* aqueous scission of the silicon–nitrogen bond in Si(NH₂)₃-N(CH₃)₂ (a molecular model for SiCN) by HF in the presence of H₃O⁺, associative reaction path, 1 M etchant as a preformed complex, 3 added explicit waters: ωB97M-V/SMD//B3LYP-D4 (remark: this method missed its lab check) electronic energy of the entrance-channel complex relative to the separated-reactant asymptote -131.7 kJ mol⁻¹, electronic energy change from the separated reactants to the first transition state (forming the Si-F bond) -127.5 kJ mol⁻¹, E_elec rel. to isolated reactants (INT, adduct) -232.6 kJ mol⁻¹, electronic energy of the silicon–nitrogen bond cleavage transition state (TS2) referenced to the infinitely separated reactants -163.1 kJ mol⁻¹, relative electronic energy of the product complex (separated reactants set to zero) -316.0 kJ mol⁻¹
* O vacancy near the interface between amorphous Al₂O₃ and bixbyite In₂O₃(001), Al₂O₃ on top, site in the amorphous Al₂O₃ film, 0.1 Å off interface 1, bonds to 2 aluminum and 2 indium: r²SCAN (remark: one site in one model; a nearby site is lower; a lower state of another sort isn't counted; includes a wider rearrangement of the stack; not converged with the cell's size; a lower structure may be missing; the same calculation in HSE06 missed its lab check) defect effective U parameter centered on charge state +1 -0.23 eV
* fluorinated wurtzite-phase ZnO(0001) precovered with 5.6 F atoms/nm² in bridging positions, where 3.7 O atoms/nm² have each been exchanged for 2 more F atoms, reaction O(surface) + 2 HF(g) → 2 F(surface) + H2O(g), lateral cell area of 1.08 nm²: rev-vdW-DF2//r2SCAN+rVV10 (remark: not checked against measurements; the polar slab has an unscreened field) mean energy of reaction for building up this coverage from zero -1.45 eV, ΔE_r averaged over the coverage interval starting at 2.8 nm⁻² and ending at this coverage -1.34 eV
* an extra Ag atom in amorphous Ti47N33O20, relaxed from the largest voids, mean over sites: r²SCAN (remark: not checked against measurements; a learned potential made the glass) solution energy referenced to bulk Ag 2.47 eV
* β-phase Si₃N₄(0001) covered by 6.0 OH and 6.0 NH per nm², reaction O-H* + hexyne → O-(hexyne·H)* (hexyne = 3-hexyne), in-plane cell area 1.50 nm², pressure of the gas 10 Pa: transition-state theory on HSE06-D3(BJ)//r2SCAN+rVV10 (remark: r2SCAN+rVV10 missed its lab check on sticking probabilities; the slab has a lower form) log10 of net reaction events per site per second at 150 °C, disregarding competing reactions -15.4, log10 of net reaction events per site per second at 250 °C, disregarding competing reactions -12.5, log10 of net reaction events per site per second at 350 °C, disregarding competing reactions -10.5, log10 of net reaction events per site per second at 450 °C, disregarding competing reactions -9.0
* aqueous ligand exchange reaction [SiO₂(OH)₂]²⁻ + C₄H₆O₅ → [Si(C₄H₃O₅)(OH)₃]²⁻ + H₂O, ligand, in any protonation state: L-malate: ωB97M-V/C-PCM//B3LYP-D4 with no outer waters (remark: not checked against measurements, and ωB97M-V/SMD's mean absolute error on binding constants is 8.1 log units) log_10 K (25 °C) 30.4
* Ru(0001)-(2×2) with 0.25 ML of O in hcp sites, C atom (bonded to 3 H and Si; one of 3 alike) of intact adsorbed SiHMe3, surface concentration Γ = 0.99 nm⁻²: r2SCAN+rVV10 (remark: at best metastable, as a reacted form is lower) carbon–hydrogen bond length 1.09 angstrom, carbon–silicon bond length 1.85 angstrom, perpendicular height above the outermost heavy atom of the adsorbate-free substrate 2.5 angstrom
* CaHgSn (P63mc), r2SCAN structure: HSE06 + Boltzmann transport with a constant mean free path (remark: the same calculation in r2SCAN missed its lab check; a component's sign depends on the scattering that is assumed; so anisotropic that a polycrystal's value can lie far from the mean) ordinary Hall coefficient R_0 at 295 K in a weak field parallel to a (negative for electron-like carriers) -48.9 ×10⁻¹⁰ m³/C, low-field ordinary Hall coefficient R_H at 295 K for B ∥ c -58.1 ×10⁻¹⁰ m³/C, orientationally averaged weak-field ordinary Hall coefficient at 295 K -52.0 ×10⁻¹⁰ m³/C
* low-density a-InGaZnO₄ model with ρ = 5.53 g·cm⁻³, O atom (bonded to 1 In and 2 Zn at 1.96 to 2.06 Å), sample 5, generated by quenching, no defect introduced: HSE06 on r2SCAN geometries (remark: such values missed their lab check; a learned potential made the glass; the sign means little, as η is near 1) ¹⁷O C_Q -5.46 MHz
* gaseous MnCp, name: (cyclopentadienyl)manganese: ωB97M-V//ωB97X-D3(BJ) vertical ionization potential 6.79 eV, adiabatic IP 6.61 eV
* a single Cu adatom on Co(0001) with Pt in a quarter of its top layer: transition-state theory on RPBE (remark: not checked against measurements; the added element's arrangement is assumed) single-path hopping rate in the most favourable direction at 25 °C 6.6e+09 s⁻¹, single-path hopping rate in the most favourable direction at 100 °C 1.9e+10 s⁻¹, single-path hopping rate in the most favourable direction at 250 °C 6.5e+10 s⁻¹
* Al2CuMg (Cmcm), averaged over orientations, single crystal with fully diffuse surfaces: RPBE + a Boltzmann size-effect model (remark: not checked against measurements; its bulk resistivity comes from a calculation that missed its lab check) electrical resistivity at T = 295 K for a square cross-section interconnect line with 5 nm width 32.8 uOhm cm, electrical resistivity at T = 295 K for a square cross-section interconnect line with 10 nm width 19.9 uOhm cm, electrical resistivity at T = 295 K for a square cross-section interconnect line with 20 nm width 13.3 uOhm cm, electrical resistivity at T = 295 K for a square cross-section interconnect line with 50 nm width 9.25 uOhm cm
* fragmentation of an isolated CF₂ICF₂I molecule into CF₂I⁻ and CF₂I upon electron attachment, parent molecule: tetrafluoro-1,2-diiodoethane: PBE0-D3(BJ)//ωB97X-D3(BJ) (remark: not checked against measurements) 0 K thermochemical limit for the reaction 1.14 eV
* the product complex of the gas-phase ligand exchange AlF3 + Al(CH3)3 → Al(CH3)F2 + Al(CH3)2F, singlet: PBE0-D3(BJ)//ωB97X-D3(BJ) (remark: not checked against measurements) H(298 K) − ΣH(free reactants, 298 K) -225.0 kJ mol⁻¹
* GaN (space group P63mc) with 1.39% Si occupancy of the Ga sites (6.1×10²⁰ Si atoms per cm³), periodic neutral impurities, r2SCAN lattice of the undoped host: r²SCAN (remark: not checked against measurements) mean lattice strain Δa/a on cell relaxation 0.001 %, Δc/c upon cell relaxation 0.056 %, lattice strain perpendicular to the c axis upon cell relaxation -0.026 %, Δa/a per unit doping concentration 0.02 Å3, theoretical strain-induced band-gap shift (dopant lattice strain only) -0.003 eV
* unsupported ultrathin film of alpha-phase Al₂O₃ (corundum, R3̄c) consisting of 13 cation layers parallel to (101̄0), orientation given in the axes of a 4.8 × 4.8 × 13.0 Å cell, both faces clean: r2SCAN+rVV10 (remark: not checked against measurements) ⟨q_Bader⟩ of cations in cation layer 1 (surface layer = 1, average of both faces) 2.49 e, ⟨q_Bader⟩ of cations in cation layer 2 (surface layer = 1, average of both faces) 2.51 e, ⟨q_Bader⟩ of cations in cation layer 3 (surface layer = 1, average of both faces) 2.51 e, ⟨q_Bader⟩ of cations in cation layer 4 (surface layer = 1, average of both faces) 2.52 e, ⟨q_Bader⟩ of cations in cation layer 5 (surface layer = 1, average of both faces) 2.52 e, ⟨q_Bader⟩ of cations in cation layer 6 (surface layer = 1, average of both faces) 2.52 e
* monoclinic HfO2 (P21/c), interstitial Ta, in the growth that favours it most, with chemical potentials relative to the elements of 0 eV for Ta: r2SCAN with HSE06 band edges (remark: a lower state may be missing; an unsure finite-size correction; not checked against measurements) formation energy in the +5 charge state with the Fermi level at the valence band maximum -10.44 eV, formation energy in the +4 charge state with the Fermi level at the valence band maximum -8.27 eV, formation energy in the +3 charge state with the Fermi level at the valence band maximum -5.30 eV, formation energy with the Fermi level at midgap 3.09 eV
* gas-phase reaction H2O + Si(OH)3(Si(OH)3) → SiH(OH)3 + Si(OH)4, second reactant: a molecular model of an oxygen vacancy, which is an Si-Si bond; surface modeled: silica: CCSD(T)//ωB97X-D3(BJ) (remark: not checked against measurements) activation enthalpy ΔH‡ at 298 K for the singlet pathway from isolated reactants 128.8 kJ mol⁻¹
* IrCl(CO)₃ + SiH₄ → IrH(SiH₃)Cl(CO)₃ (gas phase, oxidative addition): r2SCAN-D4//ωB97X-D3(BJ) (remark: the same calculation in ωB97M-V missed its lab check on activation energies) activation enthalpy ΔH‡ at 298 K for the singlet pathway from isolated reactants 5.5 kJ mol⁻¹
* a shorted capacitor of polar (Pca21) Hf0.5Zr0.5O2 (001) between W(110) electrodes, 8 cation planes thick, ordered alloy, bcc W strained to fit the film, abrupt single-domain model, polarization counted from cubic fluorite, with La in place of all the outermost cations and 1/2 O removed for each outermost cation at its top interface, polarized toward the top interface: HSE06 band edges on the r2SCAN+rVV10 line-up (remark: this method missed its lab check) electron Schottky barrier height with polarization pointing away from the interface 1.91 eV, n-type Schottky barrier with polarisation pointing towards the interface 1.96 eV, depth of the valence-band maximum below the electrode Fermi level (P away from the interface) 3.84 eV, hole barrier height for polarization directed toward the interface 3.79 eV
* elementary step Mo(HI)NI₂* → MoNI₂* + HI* on the Mo/N termination of β-Mo₂N(001): r2SCAN+rVV10//rev-vdW-DF2 (remark: this method puts whole depositions too far uphill) reaction energy for separately adsorbed reactants and products -0.31 eV
* Se vacancy filled by N$_{2}$ in a freestanding 2H-MoSe$_{2}$ monolayer: HSE (remark: the same atoms are lower as another defect; a lower bound, as the guest's own compounds aren't counted; not checked against measurements) defect formation energy in the neutral charge state, Mo-rich limit, N₂ gas as the N reservoir 2.36 eV, defect formation energy in the neutral charge state, Se-rich limit, N₂ gas as the N reservoir 3.51 eV
* aniline adsorbed on amorphous SiO2 with 2.1 OSiMe3 and 2.1 OH per nm², molecularly adsorbed at 0.69 per nm²: ωB97M-V//r2SCAN+rVV10 (remark: not checked against measurements; distant slab atoms move, so it may depend on the cell's size; one small patch, and a learned potential made the glass; the surface is metastable, as it has a lower form) adsorbate binding energy E_b (more negative = stronger binding) -0.88 eV
* CO₂ on O-precovered Mo(110) (6.2 O/nm²), simulation cell of 1.12 nm² in the surface plane: optB88-vdW//rev-vdW-DF2 (remark: the same calculation in rev-vdW-DF2 missed its lab check on clean surfaces) adsorption energy ΔE_ads (exothermic negative) -0.89 eV, change in E_ads with respect to the pristine surface (positive = less strongly bound) 0.66 eV
* gas-phase dissociative ionization e⁻ + AlBr3(PMe3) → AlBr3⁺ + PMe3 + 2 e⁻: r2SCAN-D4//ωB97X-D3(BJ) (remark: not checked against measurements) 0 K thermochemical limit for the reaction 11.88 eV
* amorphous In-Ga-Zn-O (In:Ga:Zn = 1:3:6), O atom (bonded to 1 In and 3 Zn; 3.09 Å from the defect) at an O vacancy (charge 0; the missing O was bonded to 1 Ga and 3 Zn; nearest metals Zn at 1.4 Å, Zn at 1.6 Å, Zn at 2.0 Å, Ga at 2.5 Å and Zn at 2.9 Å): r²SCAN (remark: not checked against measurements; a learned potential made the glass; with the core hole its sign may differ) initial-state oxygen 1s core-electron binding energy minus its mean value in the film without defects -0.77 eV, O 1s binding energy shift in the initial-state approximation, relative to the same atom without the defect -0.09 eV
* gas-phase dissociation Zr(OMe)4⁺ → Zr(OMe)3⁺ + OCH3: ωB97M-V//ωB97X-D3(BJ) (remark: not checked against measurements) dissociation energy at 0 K 1.69 eV
* gas-phase oxidative addition Ir(C2H4)Cp + Si2H6 → Ir(C2H4)(SiH3)2Cp: PBE0-D3(BJ)//ωB97X-D3(BJ) (remark: the same calculation in ωB97M-V missed its lab check on transition metals' reaction enthalpies) enthalpy of reaction at 298 K -289.1 kJ mol⁻¹
* cell of 16 MgO formula units in the NaCl structure with 2 Be substituting for Mg, one quasi-random cell, (001) film clamped to the lattice of NbN, space group P1, pseudocubic axes a ≤ b: DFT-LDA (remark: not checked against measurements) cell parameter a 4.355 angstrom, b-axis length 4.364 angstrom, c 4.008 angstrom, unit-cell volume per formula unit (V/Z) 19.05 Å3, max. cell-angle deviation from 90° 0.6 degrees
* amorphous InZnO_x (In/Zn = 1/1), O atom (bonded to 3 In and 1 Zn; 3.08 Å from the defect) at an O vacancy (charge 0; the missing O was bonded to 1 In and 3 Zn; nearest metals In at 1.5 Å, Zn at 1.7 Å, Zn at 2.4 Å, Zn at 2.4 Å and In at 3.4 Å): r²SCAN (remark: such values missed their lab check; a learned potential made the glass) ¹⁷O C_Q -0.85 MHz, EFG asymmetry parameter η 0.52
* FE Hf₀.₅Zr₀.₅O₂ (orthorhombic, Pca21, (001) orientation) contacted on both sides by NbN(001) electrodes shorted together, 8 cation planes thick, ordered alloy, rock-salt NbN strained to fit the film, abrupt single-domain model, polarization counted from cubic fluorite, planes counted from the interface that the polarization points away from: r2SCAN+rVV10 (remark: not checked against measurements; the electrode is strained by up to 6.6%; the film became distorted at an interface) polar cation–anion offset (out of plane, cation plane no. 2) 0.31 angstrom, polar cation–anion offset (out of plane, cation plane no. 3) 0.22 angstrom, polar cation–anion offset (out of plane, cation plane no. 4) 0.24 angstrom, polar cation–anion offset (out of plane, cation plane no. 5) 0.24 angstrom, polar cation–anion offset (out of plane, cation plane no. 6) 0.23 angstrom, polar cation–anion offset (out of plane, cation plane no. 7) 0.23 angstrom
* H₃PO₄-facilitated water attack on cluster-modeled SiO₂ (Si(OH)₂F-OSiH₃) with Si-O bond rupture in an aqueous medium, extra explicit waters: 3, etchant: 1 M, mechanism: associative: ωB97M-V/SMD//B3LYP-D4 (remark: this method missed its lab check) electronic energy of the fourth transition structure (breaking of the Si–O bond) measured from the reactants at infinite separation -12.4 kJ mol⁻¹, relative electronic energy of the product complex (separated reactants set to zero) -39.2 kJ mol⁻¹